Calculated properties

- Rb3Cu2PdCl9 (P-3m1): HSE06 highest Pd on-site moment magnitude within atom-centered spheres 1.05 Bohr magnetons, highest Cu on-site moment magnitude within atom-centered spheres 0.54 Bohr magnetons
- monoclinic CaFeCl6 (#15): r2SCAN+U+rVV10 electron band mass 7.40 mₑ